DFT results

| Compound | Space group | Case | Method | Surface energy γ [J/m²] |
|---|---|---|---|---|
| (110) Bi₂Ni₂HfMg surface | I4̄2d, No. 122 | film 6.5 angstroms in thickness | DFT-r2SCAN | 1.24 |
| (010) CrV₄Ti surface | C2/m, No. 12 | film 10.4 angstroms in thickness | DFT-PBEsol | 2.53 |